Relaxed structures from a DFT study of a Si vacancy near the interface of Si2N2O on Si(001)

They can include metastable forms and reference structures, such as a clean host or a free molecule. Learned potentials proposed many of the starting structures, and made any amorphous part.

A periodic cell (H8N50O25Si160, charge +4), relaxed in r2SCAN:
243
Lattice="11.5491 0 0 0 11.5491 0 -0.0578 0.2343 28.0609" pbc="T T T"
O 7.357 7.475 0.115
N 11.278 0.272 0.2
N 3.456 3.386 0.39
Si 9.453 3.905 0.69
Si 6.514 11.492 0.661
Si 5.066 3.717 0.922
Si 5.893 7.636 0.86
Si 1.406 7.85 0.912
Si 9.671 0.142 1.001
Si 1.279 0.441 0.987
Si 2.036 4.083 1.137
Si 10.507 7.832 1.072
Si 5.729 1.798 2.087
Si 9.535 5.848 2.076
Si 5.957 9.651 2.093
Si 1.898 9.898 2.071
Si 5.598 5.714 2.186
Si 9.488 2.115 2.307
Si 2.031 6.037 2.349
Si 9.731 9.713 2.261
Si 1.508 2.267 2.572
Si 11.484 6.076 3.358
Si 3.91 9.791 3.377
Si 3.734 1.923 3.481
Si 7.618 5.795 3.478
Si 7.541 1.953 3.561
Si 7.768 9.606 3.569
Si 0.081 9.86 3.597
Si 3.88 5.957 3.724
Si 11.163 2.336 4.015
Si 3.918 3.878 4.839
Si 3.831 0.061 4.896
Si 7.716 3.876 4.862
Si 7.693 7.693 4.912
Si -0.008 7.858 4.919
Si 3.903 7.935 4.919
Si 7.69 11.562 4.907
Si 11.485 0.181 5.031
Si 9.793 3.693 6.003
Si 1.955 7.808 6.242
Si 1.924 0.057 6.28
Si 5.822 3.915 6.282
Si 9.622 7.697 6.271
Si 5.796 7.803 6.304
Si 9.567 11.527 6.337
Si 5.762 11.596 6.256
Si 2.255 3.88 6.458
Si 9.736 5.666 7.475
Si 9.632 1.947 7.605
Si 5.798 1.98 7.616
Si 5.789 5.832 7.626
Si 1.955 5.868 7.609
Si 1.931 1.938 7.677
Si 9.594 9.608 7.68
Si 1.905 9.693 7.658
Si 5.783 9.713 7.67
Si 7.774 5.742 8.909
Si -0.016 1.977 9
Si 3.901 2.012 9.01
Si 7.713 1.994 8.987
Si 0.025 5.757 8.953
Si 3.885 5.792 9.01
Si -0.011 9.665 9.014
Si 3.848 9.7 9.007
Si 7.686 9.686 9.046
Si 0.015 7.69 10.295
Si 3.846 7.743 10.324
Si 7.71 7.69 10.287
Si 3.856 0.091 10.367
Si 7.707 0.089 10.385
Si 0.019 3.877 10.388
Si 3.838 3.889 10.419
Si 7.701 3.881 10.385
Si 0.003 11.614 10.359
Si 9.636 7.696 11.626
Si 1.933 0.15 11.715
Si 1.928 7.729 11.669
Si 5.781 7.666 11.66
Si 9.643 11.637 11.733
Si 5.774 0.11 11.758
Si 1.909 3.883 11.808
Si 5.77 3.863 11.775
Si 9.636 3.876 11.753
Si 9.642 9.628 12.937
Si 1.92 9.717 12.922
Si 5.733 9.633 12.954
Si 5.769 5.792 13.106
Si 9.589 5.836 13.053
Si 1.936 5.854 13.102
Si 1.907 1.982 13.246
Si 5.742 1.985 13.237
Si 9.671 1.971 13.17
Si 7.701 9.513 14.223
Si 3.79 9.667 14.308
Si 0.03 9.817 14.274
Si 11.511 5.977 14.384
Si 7.748 1.934 14.533
Si 7.695 5.748 14.47
Si 3.861 5.785 14.499
Si -0.014 2.041 14.688
Si 3.801 1.981 14.699
Si 7.647 11.363 15.582
Si 7.594 7.711 15.745
Si 3.783 7.786 15.702
Si 11.515 7.984 15.655
Si 0.004 4.182 15.844
Si 7.824 3.875 15.914
Si 3.814 11.424 15.868
Si 11.436 11.499 15.91
Si 3.814 3.992 16.075
Si 9.559 8.221 16.91
Si 5.837 10.676 16.907
Si 1.861 7.859 17.09
Si 5.639 8.157 17.074
Si 5.891 3.659 17.247
Si 9.368 11.117 17.188
Si 9.744 4.415 17.333
Si 1.801 4.648 17.344
Si 1.821 11.101 17.265
O 9.287 1.004 18.001
N 1.686 6.31 18.027
N 1.894 9.443 17.963
N 9.088 9.582 18.034
N 6.089 2.187 18.261
H 10.108 3.356 18.296
O 5.308 7.254 18.431
O 1.492 3.507 18.487
Si 9.769 6.574 18.491
N 1.937 0.666 18.582
N 6.304 4.688 18.627
Si 6.158 0.496 18.74
N 8.253 7.153 19.082
Si 1.723 2.209 19.428
Si 5.494 5.969 19.44
Si 8.854 1.456 19.498
Si 6.645 3.258 19.518
Si 8.284 8.842 19.494
N 11.017 7.045 19.648
N 4.853 11.201 19.588
Si 3.315 0.344 19.713
Si 1.114 6.558 19.703
Si 1.643 9.456 19.689
N 7.501 0.472 19.874
H 7.893 6.668 19.901
O 6.801 9.385 19.911
N 3.37 2.051 19.957
N 8.248 3.017 19.966
N 4.101 5.129 20.006
O 0.058 9.652 19.992
N 2.098 7.916 20.34
O 10.13 1.157 20.444
N 2.498 10.638 20.597
Si 4.113 3.404 20.677
Si 10.838 8.414 20.728
O 5.707 3.107 20.848
N 1.334 5.307 20.785
O 6.273 6.472 20.834
Si 5.505 10.003 20.753
N 0.805 2.482 20.94
N 9.216 8.79 20.948
Si 2.994 5.466 21.259
N 4.72 8.581 21.426
Si 7.484 0.339 21.599
Si 10.844 2.056 21.6
Si 8.436 3.272 21.691
O 10.05 3.49 21.787
Si 1.329 3.897 21.794
Si 3.071 8.13 21.818
N 3.048 3.87 21.887
N 6.011 11.142 21.982
H 7.697 4.451 22.121
Si 5.9 7.448 22.115
O -0.025 8.23 22.189
Si 2.408 10.789 22.277
N 8.702 10.98 22.346
N 8.031 1.775 22.489
N 3.033 6.582 22.528
Si 8.671 9.299 22.497
O 3.596 0.214 22.677
N 7.148 8.493 22.744
O 1.058 11.415 22.857
N 2.602 9.273 22.989
Si 5.109 0.333 23.212
N 10.743 1.42 23.229
Si 9.125 0.72 23.417
N 5.157 2.041 23.412
H 6.034 2.544 23.443
N 0.794 4.27 23.445
N 5.36 6.394 23.474
H 6.732 8.882 23.593
Si 11.093 8.099 23.752
Si 0.798 1.074 23.91
O 7.926 6.078 23.872
N 10.523 6.52 23.928
N 9.72 9.137 23.933
N 2.182 2.118 23.98
Si 3.756 5.973 24.004
Si 3.856 2.605 24.323
Si 11.302 5.122 24.42
N 3.478 4.313 24.458
Si 6.507 5.974 24.619
Si 2.205 9.384 24.645
Si 1.873 3.674 24.669
Si 9.197 5.97 24.817
N 5.357 11.351 24.81
N 0.875 8.254 24.852
N 8.501 11.571 24.917
N 9.854 4.373 25.012
H 1.834 10.733 24.957
H 5.174 10.403 25.112
O 6.521 4.47 25.227
Si 9.189 10.042 25.3
N 3.182 6.778 25.431
O 0.554 0.712 25.482
O 3.466 9.294 25.744
O 6.413 7.109 25.796
N 0.619 5.579 25.895
Si 1.485 7.014 25.88
N 4.082 2.065 26.009
Si 5.377 0.96 26.07
O 8.062 9.206 26.142
N 6.821 1.95 26.155
O 8.913 6.708 26.243
N 9.767 1.753 26.328
N 1.601 3.273 26.348
O 10.381 10.501 26.33
Si 8.23 0.996 26.364
Si 9.735 3.447 26.428
Si 10.949 0.49 26.555
Si 6.836 3.62 26.591
Si 7.683 7.712 26.604
Si 3.55 7.943 26.649
Si 2.903 2.477 27.17
Si 0.752 4.457 27.249
N 8.335 3.887 27.358
N 1.971 7.712 27.404
O 5.43 11.623 27.453
O 5.749 4.231 27.586
N 10.755 3.986 27.702
H 10.077 7.968 27.705
O 4.693 8.004 27.759
O 2.344 1.134 27.946
N 8.12 0.337 28.037

A periodic cell (H8N50O25Si160, charge -1, net moment 1 μB), relaxed in r2SCAN:
243
Lattice="11.5491 0 0 0 11.5491 0 -0.0578 0.2343 28.0609" pbc="T T T"
O 2.255 1.054 0.097
O 7.354 7.487 0.093
N 11.227 0.245 0.197
N 3.437 3.446 0.439
Si 9.461 3.894 0.709
Si 6.487 11.494 0.695
Si 5.892 7.634 0.868
Si 1.364 7.878 0.893
Si 9.599 0.097 0.983
Si 5.088 3.702 0.971
Si 10.481 7.821 0.973
Si 2.034 4.223 1.115
Si 1.127 0.503 1.17
Si 5.792 1.791 2.139
Si 9.655 5.861 2.053
Si 5.951 9.638 2.107
Si 1.887 9.904 2.083
Si 9.56 2.054 2.231
Si 5.623 5.713 2.188
Si 9.743 9.665 2.246
Si 1.968 6.111 2.378
Si 0.214 1.823 3.151
Si 3.678 1.854 3.347
Si 7.689 5.801 3.433
Si 3.909 9.771 3.4
Si 7.66 1.981 3.548
Si 11.525 5.736 3.551
Si 7.787 9.598 3.565
Si 0.092 9.673 3.616
Si 3.872 5.897 3.702
Si 0.142 3.715 4.717
Si 0.082 0.102 4.845
Si 3.918 3.778 4.78
Si 3.921 0.094 4.855
Si 7.742 3.906 4.861
Si 0.01 7.696 4.904
Si 7.714 7.682 4.902
Si 3.906 7.881 4.901
Si 7.748 11.579 4.879
Si 9.733 3.818 6.126
Si 9.692 0.054 6.214
Si 2.007 3.832 6.159
Si 5.803 3.915 6.197
Si 1.962 7.751 6.245
Si 1.995 11.594 6.22
Si 5.821 11.583 6.241
Si 9.646 7.71 6.272
Si 5.806 7.78 6.289
Si 1.984 5.762 7.535
Si 1.975 1.964 7.586
Si 5.819 1.993 7.571
Si 9.658 1.969 7.584
Si 9.694 5.731 7.558
Si 5.792 5.803 7.599
Si 1.947 9.683 7.604
Si 5.829 9.704 7.645
Si 9.658 9.678 7.603
Si 0.039 1.975 8.942
Si 3.893 1.998 8.945
Si 0.069 5.76 8.923
Si 7.745 5.769 8.935
Si 7.729 1.989 8.951
Si 3.865 5.777 8.958
Si 0.036 9.671 8.975
Si 3.878 9.692 8.978
Si 7.743 9.703 9
Si 3.88 0.105 10.327
Si 0.052 7.691 10.267
Si 3.868 7.721 10.279
Si 7.735 7.719 10.276
Si 0.029 11.624 10.323
Si 7.721 0.102 10.357
Si 0.042 3.87 10.355
Si 3.859 3.876 10.377
Si 7.72 3.873 10.367
Si 5.788 7.692 11.632
Si 9.67 7.702 11.6
Si 1.956 0.144 11.691
Si 5.779 0.107 11.725
Si 5.783 3.859 11.747
Si 9.661 3.872 11.73
Si 1.961 7.736 11.651
Si 9.662 11.638 11.695
Si 1.936 3.877 11.782
Si 5.743 9.645 12.93
Si 9.665 9.635 12.915
Si 1.94 9.72 12.922
Si 9.618 5.839 13.032
Si 5.791 5.797 13.072
Si 1.957 5.854 13.084
Si 1.925 1.979 13.234
Si 5.762 1.991 13.218
Si 9.694 1.965 13.153
Si 7.703 9.525 14.176
Si 3.816 9.677 14.299
Si 0.033 9.811 14.259
Si 7.713 5.76 14.443
Si -0.019 5.98 14.37
Si 7.767 1.925 14.506
Si 3.889 5.791 14.476
Si 0.002 2.028 14.671
Si 3.826 1.973 14.679
Si 7.682 11.351 15.572
Si 7.621 7.734 15.71
Si 3.8 7.792 15.697
Si -0.001 7.988 15.655
Si 0.025 4.182 15.837
Si 7.84 3.876 15.89
Si 3.825 11.425 15.879
Si 11.46 11.483 15.925
Si 3.831 3.997 16.064
Si 9.57 8.214 16.898
Si 5.869 10.68 16.883
Si 5.669 8.161 17.046
Si 1.875 7.865 17.071
Si 5.911 3.665 17.219
Si 1.851 11.104 17.24
Si 9.379 11.111 17.158
Si 9.755 4.412 17.309
Si 1.817 4.643 17.317
O 9.289 0.993 18.005
N 1.705 6.305 18.026
N 1.929 9.446 17.973
N 9.106 9.583 18.045
N 6.087 2.187 18.257
H 10.092 3.343 18.274
O 5.331 7.257 18.422
O 1.509 3.51 18.488
Si 9.776 6.579 18.459
N 1.952 0.667 18.584
N 6.309 4.685 18.627
Si 6.159 0.487 18.718
N 8.265 7.153 19.089
Si 1.734 2.208 19.415
Si 5.507 5.974 19.425
Si 8.851 1.449 19.489
Si 6.64 3.253 19.505
Si 8.299 8.85 19.475
N 11.026 7.046 19.642
N 4.859 11.208 19.601
Si 3.32 0.347 19.709
Si 1.122 6.557 19.679
Si 1.66 9.459 19.676
N 7.492 0.477 19.879
H 7.922 6.672 19.915
O 6.817 9.389 19.942
N 3.374 2.054 19.971
N 8.244 3.011 19.962
N 4.114 5.137 20.011
O 0.077 9.657 20.003
N 2.107 7.917 20.34
O 10.125 1.162 20.449
N 2.505 10.644 20.604
Si 4.119 3.412 20.678
Si 10.848 8.409 20.713
O 5.711 3.107 20.849
N 1.341 5.311 20.778
O 6.272 6.479 20.832
Si 5.51 10.017 20.761
N 0.808 2.486 20.936
N 9.229 8.797 20.939
Si 2.997 5.474 21.252
N 4.723 8.591 21.437
Si 7.473 0.35 21.599
Si 10.847 2.062 21.598
Si 8.431 3.269 21.679
O 10.044 3.491 21.782
Si 1.339 3.9 21.789
Si 3.069 8.136 21.816
N 3.056 3.88 21.888
N 6.004 11.156 22.007
H 7.697 4.452 22.105
Si 5.902 7.45 22.113
O -0.021 8.223 22.18
Si 2.404 10.799 22.28
N 8.699 10.989 22.33
N 8.021 1.783 22.492
N 3.035 6.587 22.526
Si 8.677 9.306 22.477
O 3.59 0.219 22.699
N 7.162 8.48 22.745
O 1.06 11.432 22.867
N 2.593 9.28 22.986
Si 5.1 0.341 23.246
N 10.735 1.424 23.226
Si 9.114 0.724 23.415
N 0.791 4.272 23.429
N 5.13 2.05 23.466
H 6.003 2.555 23.528
N 5.36 6.385 23.467
H 6.792 8.805 23.64
Si 11.085 8.095 23.738
Si 0.786 1.087 23.928
O 7.911 6.047 23.857
N 10.501 6.518 23.902
N 9.722 9.147 23.909
N 2.16 2.137 23.996
Si 3.753 5.974 24.006
Si 3.822 2.597 24.39
Si 11.292 5.123 24.397
N 3.467 4.317 24.476
Si 6.498 5.952 24.618
Si 2.192 9.378 24.644
Si 1.851 3.702 24.698
Si 9.186 5.954 24.801
N 0.865 8.244 24.834
N 5.326 11.358 24.845
N 8.47 11.57 24.893
N 9.849 4.366 24.987
H 1.794 10.718 24.962
H 5.126 10.411 25.14
O 6.5 4.451 25.225
Si 9.174 10.048 25.277
N 3.188 6.799 25.413
O 0.539 0.726 25.495
O 3.464 9.305 25.724
N 0.637 5.569 25.841
O 6.415 7.095 25.78
Si 1.491 7.014 25.874
Si 5.33 0.958 26.128
N 4.009 2.04 26.079
O 8.041 9.19 26.08
N 6.781 1.939 26.163
O 8.906 6.7 26.216
N 9.731 1.748 26.304
O 10.373 10.508 26.282
Si 8.193 0.978 26.366
N 1.585 3.285 26.364
Si 9.713 3.447 26.421
Si 10.927 0.497 26.573
Si 6.816 3.61 26.611
Si 7.683 7.706 26.596
Si 3.541 7.959 26.654
Si 2.844 2.508 27.268
N 8.32 3.898 27.34
Si 0.742 4.488 27.257
N 1.969 7.731 27.376
O 5.369 11.62 27.496
O 5.697 4.2 27.574
H 10.026 8.183 27.617
N 10.74 4.003 27.662
O 4.708 8.019 27.733
N 8.073 0.26 27.98

A periodic cell (H8N50O25Si160, charge +2), relaxed in r2SCAN:
243
Lattice="11.5491 0 0 0 11.5491 0 -0.0578 0.2343 28.0609" pbc="T T T"
N 8.164 0.182 0.041
O 2.347 1.073 0.11
O 7.343 7.468 0.092
N 11.255 0.342 0.233
N 3.373 3.549 0.408
Si 9.393 4.067 0.656
Si 2.232 4.753 0.705
Si 6.492 11.514 0.708
Si 5.888 7.638 0.857
Si 1.325 7.892 0.861
Si 10.443 7.972 0.921
Si 5.045 3.724 1.015
Si 9.665 0.274 1.086
Si 1.2 0.459 1.12
Si 9.572 6.029 1.964
Si 1.928 9.861 2.036
Si 5.607 1.766 2.146
Si 5.982 9.641 2.103
Si 5.599 5.732 2.207
Si 9.451 2.341 2.311
Si 9.775 9.781 2.278
Si 1.913 6.174 2.42
Si 1.141 1.625 3.273
Si 11.405 5.601 3.404
Si 7.668 5.827 3.434
Si 3.934 9.746 3.385
Si 3.615 1.835 3.612
Si 7.499 2.007 3.553
Si 0.156 9.584 3.595
Si 7.809 9.612 3.566
Si 3.841 5.929 3.709
Si 11.062 3.304 3.961
Si 7.785 0.048 4.861
Si 3.851 3.855 4.852
Si 7.681 3.923 4.864
Si 0.018 7.565 4.862
Si 7.717 7.694 4.902
Si 3.907 7.888 4.93
Si 0.274 11.541 4.864
Si 3.95 11.524 4.964
Si 9.742 3.713 6.039
Si 9.778 11.595 6.146
Si 1.952 7.715 6.243
Si 9.664 7.665 6.242
Si 5.79 3.923 6.256
Si 5.818 7.782 6.298
Si 2.06 11.475 6.346
Si 5.893 11.572 6.271
Si 2.179 3.825 6.441
Si 9.726 5.667 7.49
Si 9.682 1.923 7.559
Si 5.824 1.981 7.591
Si 1.964 5.798 7.625
Si 5.787 5.817 7.625
Si 9.7 9.656 7.551
Si 1.953 1.878 7.658
Si 1.958 9.585 7.693
Si 5.845 9.689 7.668
Si 7.756 1.962 8.946
Si 7.781 5.724 8.907
Si 0.014 1.947 8.986
Si 3.925 1.99 8.993
Si 0.033 5.733 8.959
Si 3.897 5.762 9.021
Si 0.021 9.637 9.002
Si 3.907 9.653 9.019
Si 7.785 9.682 8.977
Si 7.763 7.689 10.249
Si 0.031 7.666 10.295
Si 3.878 7.709 10.334
Si 0.019 11.588 10.348
Si 7.734 11.621 10.35
Si 0.038 3.847 10.384
Si 7.732 3.848 10.363
Si 3.857 3.859 10.419
Si 3.872 11.621 10.353
Si 5.829 7.654 11.638
Si 9.66 7.675 11.623
Si 1.948 0.128 11.71
Si 1.95 7.716 11.671
Si 5.796 11.639 11.727
Si 9.656 11.617 11.715
Si 5.804 3.835 11.761
Si 1.93 3.86 11.81
Si 9.656 3.85 11.751
Si 5.744 9.622 12.928
Si 9.654 9.613 12.926
Si 1.93 9.703 12.935
Si 1.953 5.839 13.104
Si 5.805 5.774 13.086
Si 9.61 5.816 13.05
Si 9.69 1.944 13.169
Si 5.766 1.967 13.228
Si 1.919 1.961 13.254
Si 7.702 9.503 14.189
Si 3.816 9.66 14.297
Si 0.023 9.8 14.269
Si -0.026 5.967 14.384
Si 7.767 1.906 14.522
Si 7.716 5.736 14.467
Si 3.893 5.777 14.481
Si -0.004 2.018 14.688
Si 3.827 1.958 14.687
Si 7.675 11.333 15.58
Si 7.612 7.716 15.725
Si 3.798 7.779 15.698
Si -0.013 7.977 15.663
Si 0.013 4.173 15.849
Si 7.841 3.855 15.911
Si 3.825 11.408 15.878
Si 11.45 11.472 15.932
Si 3.828 3.987 16.067
Si 9.561 8.204 16.913
Si 5.863 10.667 16.891
Si 1.87 7.857 17.072
Si 5.661 8.153 17.054
Si 5.904 3.652 17.226
Si 1.847 11.089 17.236
Si 9.375 11.099 17.171
Si 9.752 4.401 17.333
Si 1.81 4.641 17.32
O 9.279 0.98 18.012
N 1.693 6.304 18.024
N 1.924 9.436 17.969
N 9.097 9.573 18.052
N 6.079 2.177 18.261
H 10.099 3.328 18.29
O 5.322 7.252 18.423
O 1.502 3.5 18.479
Si 9.764 6.574 18.482
N 1.946 0.651 18.576
N 6.303 4.677 18.627
Si 6.151 0.481 18.725
N 8.256 7.152 19.108
Si 1.724 2.192 19.399
Si 5.5 5.966 19.423
Si 8.84 1.437 19.496
Si 6.633 3.245 19.509
Si 8.288 8.848 19.49
N 4.849 11.2 19.597
Si 3.312 0.34 19.706
Si 1.108 6.564 19.676
N 11.013 7.057 19.656
Si 1.649 9.461 19.673
N 7.48 0.469 19.891
H 7.909 6.671 19.933
O 6.804 9.383 19.948
N 3.363 2.047 19.961
N 8.237 3.003 19.963
N 4.105 5.131 20.004
O 0.067 9.669 19.992
N 2.09 7.92 20.344
O 10.103 1.141 20.469
N 2.497 10.64 20.608
Si 4.108 3.405 20.664
Si 10.839 8.432 20.718
N 1.331 5.304 20.757
O 6.261 6.472 20.833
Si 5.495 10.015 20.757
N 0.792 2.467 20.917
O 5.699 3.1 20.852
N 9.22 8.817 20.956
Si 2.984 5.468 21.238
N 4.711 8.59 21.436
Si 7.454 0.355 21.611
Si 10.835 2.053 21.597
Si 8.422 3.274 21.675
Si 1.326 3.887 21.742
O 10.037 3.486 21.786
Si 3.057 8.139 21.813
N 3.041 3.872 21.878
N 5.983 11.155 22.009
H 7.695 4.463 22.096
Si 5.893 7.454 22.101
O -0.027 8.275 22.193
Si 2.391 10.798 22.281
N 8.665 10.998 22.376
N 8.002 1.796 22.503
N 3.011 6.582 22.516
Si 8.658 9.315 22.496
O 3.566 0.227 22.714
N 7.151 8.476 22.756
O 1.039 11.418 22.874
N 2.597 9.281 23.002
Si 5.081 0.343 23.24
N 10.722 1.429 23.239
Si 9.094 0.746 23.431
N 0.764 4.249 23.38
N 5.123 2.051 23.476
H 5.99 2.57 23.469
N 5.344 6.393 23.46
H 6.749 8.832 23.626
Si 11.067 8.13 23.741
Si 0.767 1.077 23.926
O 7.892 6.029 23.877
N 10.478 6.545 23.866
N 2.147 2.128 24.002
Si 3.742 5.972 23.974
N 9.703 9.169 23.95
Si 11.259 5.129 24.301
Si 3.808 2.61 24.367
N 3.434 4.323 24.47
Si 1.822 3.701 24.649
Si 6.471 5.982 24.619
Si 2.183 9.405 24.649
Si 9.18 5.987 24.799
N 5.315 11.375 24.848
N 0.845 8.28 24.856
N 8.477 11.616 24.947
N 9.847 4.393 24.982
H 1.815 10.754 24.958
H 5.165 10.422 25.152
O 6.407 4.497 25.265
Si 9.169 10.085 25.313
N 3.187 6.805 25.389
O 0.527 0.73 25.508
N 0.635 5.574 25.736
Si 1.49 7.016 25.817
O 6.411 7.144 25.77
O 3.404 9.315 25.793
Si 5.34 0.984 26.112
N 4.014 2.073 26.078
O 8.028 9.246 26.137
N 6.786 1.977 26.183
O 8.917 6.752 26.21
N 1.537 3.278 26.345
Si 8.206 1.036 26.408
N 9.743 1.799 26.36
Si 9.712 3.492 26.419
O 10.352 10.548 26.352
Si 10.924 0.532 26.593
Si 6.791 3.646 26.609
Si 7.679 7.741 26.589
Si 3.537 7.934 26.645
Si 0.685 4.533 27.125
Si 2.821 2.527 27.218
N 8.309 3.98 27.302
N 1.974 7.598 27.398
O 5.424 11.634 27.482
H 9.993 8.332 27.569
N 10.734 4.081 27.69
O 5.71 4.177 27.654
O 4.686 7.995 27.747

A periodic cell (H8N50O25Si160, charge -1, net moment 1 μB), relaxed in r2SCAN:
243
Lattice="11.5491 0 0 0 11.5491 0 -0.0578 0.2343 28.0609" pbc="T T T"
O 7.353 7.514 0.1
N 11.2 0.16 0.159
O 2.249 1.027 0.158
N 3.442 3.421 0.503
Si 9.45 3.882 0.746
Si 6.485 11.477 0.703
Si 5.891 7.656 0.87
Si 1.359 7.835 0.931
Si 9.585 0.036 0.966
Si 5.089 3.744 0.961
Si 10.488 7.764 1.003
Si 1.091 0.35 1.128
Si 2.064 4.183 1.297
Si 5.851 1.853 2.115
Si 9.672 5.825 2.121
Si 5.954 9.649 2.125
Si 1.881 9.834 2.068
Si 9.539 2.003 2.215
Si 5.617 5.746 2.187
Si 9.737 9.623 2.249
Si 1.888 6.131 2.467
Si 0.129 1.492 3.06
Si 7.681 5.822 3.435
Si 3.904 9.797 3.385
Si 1.678 3.117 3.461
Si 7.685 2.012 3.603
Si 3.914 2.054 3.589
Si 0.089 9.586 3.615
Si 7.79 9.607 3.579
Si 11.454 5.505 3.729
Si 3.88 5.962 3.707
Si 7.755 0.041 4.889
Si 3.905 0.095 4.874
Si 7.891 3.966 4.887
Si -0.009 7.605 4.882
Si 7.723 7.699 4.915
Si 3.912 7.931 4.915
Si 0.051 11.538 4.877
Si 4.172 3.957 4.959
Si 2.062 3.784 5.921
Si 9.974 4.026 5.988
Si 5.83 0.077 6.245
Si 9.683 0.107 6.241
Si 1.944 7.752 6.217
Si 1.977 11.584 6.224
Si 6.031 3.995 6.302
Si 5.818 7.823 6.298
Si 9.654 7.757 6.286
Si 1.955 5.711 7.408
Si 1.991 2.007 7.499
Si 9.727 2.127 7.471
Si 5.87 2.031 7.589
Si 9.676 5.777 7.56
Si 1.945 9.673 7.598
Si 9.657 9.726 7.613
Si 5.834 5.877 7.655
Si 5.832 9.744 7.651
Si 0.064 2.024 8.885
Si 3.899 2.033 8.901
Si 7.811 2.038 8.914
Si 0.08 5.781 8.878
Si 3.832 5.767 8.896
Si 7.771 5.836 8.982
Si 0.04 9.699 8.974
Si 3.875 9.707 8.971
Si 7.749 9.745 9.01
Si 0.072 7.705 10.246
Si 3.857 7.717 10.244
Si 0.048 0.123 10.289
Si 3.883 0.137 10.297
Si 7.756 0.155 10.341
Si 0.058 3.9 10.326
Si 7.746 7.773 10.307
Si 3.861 3.894 10.353
Si 7.736 3.903 10.36
Si 5.776 7.709 11.62
Si 9.696 7.73 11.602
Si 1.969 7.757 11.643
Si 5.792 0.142 11.695
Si 9.69 0.118 11.684
Si 1.965 0.175 11.672
Si 5.787 3.877 11.728
Si 9.681 3.895 11.716
Si 1.942 3.9 11.766
Si 1.948 9.747 12.908
Si 5.741 9.673 12.908
Si 9.69 9.664 12.911
Si 9.63 5.857 13.025
Si 9.707 1.989 13.147
Si 5.792 5.814 13.061
Si 1.964 5.873 13.075
Si 1.932 2.002 13.225
Si 5.763 2.01 13.205
Si 7.707 9.543 14.154
Si 3.821 9.701 14.293
Si 0.051 9.832 14.263
Si 7.717 5.774 14.43
Si -0.009 5.994 14.369
Si 7.771 1.94 14.493
Si 3.893 5.805 14.473
Si 0.011 2.045 14.669
Si 3.831 1.987 14.674
Si 7.682 11.363 15.563
Si 3.801 7.808 15.692
Si 7.624 7.751 15.695
Si 0.008 8.002 15.656
Si 0.032 4.194 15.837
Si 7.838 3.889 15.883
Si 3.824 11.44 15.884
Si 11.467 11.5 15.931
Si 3.834 4.008 16.063
Si 9.572 8.226 16.892
Si 5.87 10.689 16.88
Si 5.671 8.166 17.042
Si 1.878 7.872 17.08
Si 5.912 3.67 17.222
Si 9.378 11.122 17.154
Si 9.755 4.423 17.301
Si 1.821 4.646 17.325
Si 1.851 11.114 17.255
O 9.282 0.999 18.009
N 1.712 6.307 18.036
N 1.928 9.452 17.987
N 9.105 9.593 18.042
N 6.085 2.191 18.263
H 10.082 3.354 18.27
O 5.33 7.258 18.418
O 1.514 3.515 18.5
Si 9.778 6.586 18.45
N 1.952 0.673 18.604
N 6.304 4.687 18.633
Si 6.158 0.489 18.721
N 8.265 7.159 19.078
Si 1.735 2.216 19.436
Si 5.501 5.977 19.427
Si 8.848 1.453 19.494
Si 6.636 3.256 19.513
Si 8.299 8.854 19.471
N 11.027 7.041 19.64
N 4.859 11.21 19.608
Si 3.321 0.349 19.724
Si 1.125 6.551 19.69
Si 1.665 9.457 19.692
N 7.489 0.48 19.885
H 7.918 6.676 19.901
N 3.373 2.056 19.995
N 8.24 3.014 19.971
N 4.112 5.139 20.026
O 6.816 9.39 19.951
O 0.084 9.65 20.033
N 2.11 7.912 20.353
O 10.127 1.172 20.453
N 2.513 10.641 20.621
Si 4.119 3.415 20.698
Si 10.848 8.394 20.721
N 1.341 5.312 20.802
O 6.269 6.483 20.832
Si 5.507 10.017 20.77
O 5.712 3.109 20.862
N 9.229 8.79 20.933
N 0.809 2.496 20.961
Si 2.998 5.477 21.27
N 4.719 8.592 21.454
Si 7.468 0.348 21.604
Si 10.843 2.068 21.607
Si 8.425 3.269 21.688
O 10.037 3.495 21.798
Si 1.342 3.905 21.826
Si 3.064 8.135 21.832
N 3.061 3.886 21.915
N 5.998 11.158 22.019
H 7.689 4.449 22.118
Si 5.899 7.445 22.12
O -0.033 8.174 22.191
Si 2.402 10.797 22.296
N 8.696 10.983 22.328
N 8.018 1.78 22.497
N 3.038 6.587 22.546
Si 8.675 9.297 22.468
O 3.587 0.211 22.733
N 7.16 8.474 22.746
O 1.059 11.446 22.867
N 2.571 9.274 23.002
N 10.729 1.424 23.234
Si 5.099 0.335 23.269
Si 9.11 0.718 23.414
N 5.125 2.043 23.5
N 0.8 4.274 23.477
N 5.363 6.369 23.476
H 5.997 2.553 23.556
H 6.794 8.804 23.64
Si 11.079 8.063 23.753
Si 0.782 1.093 23.934
O 7.92 6.046 23.874
N 9.718 9.124 23.894
N 2.156 2.141 24.036
Si 3.754 5.968 24.024
N 10.508 6.49 23.957
Si 3.817 2.593 24.424
N 3.471 4.314 24.517
Si 11.296 5.1 24.462
Si 6.502 5.932 24.625
Si 2.162 9.358 24.66
Si 1.853 3.704 24.761
Si 9.182 5.929 24.835
N 0.857 8.204 24.857
N 5.32 11.345 24.869
N 8.457 11.554 24.887
N 9.848 4.343 25.034
H 1.728 10.688 24.968
O 6.529 4.425 25.222
H 5.109 10.399 25.16
Si 9.154 10.022 25.253
N 3.19 6.798 25.428
O 0.529 0.723 25.497
O 6.403 7.058 25.804
O 3.421 9.308 25.753
N 0.651 5.527 25.917
Si 1.493 6.983 25.907
N 4.001 2.028 26.118
O 8.021 9.163 26.051
Si 5.317 0.946 26.151
N 6.77 1.923 26.185
O 8.891 6.673 26.249
O 10.366 10.468 26.24
N 9.716 1.718 26.313
Si 8.177 0.952 26.363
N 1.598 3.267 26.432
Si 10.904 0.454 26.546
Si 9.709 3.415 26.461
Si 6.815 3.599 26.622
Si 7.671 7.69 26.604
Si 3.532 7.957 26.673
Si 2.85 2.484 27.333
N 8.313 3.869 27.376
Si 0.748 4.433 27.357
N 1.977 7.678 27.418
O 5.348 11.613 27.523
O 5.683 4.219 27.554
H 10.032 8.119 27.645
N 10.736 3.953 27.711
O 4.714 8.055 27.732
N 8.056 11.766 27.971
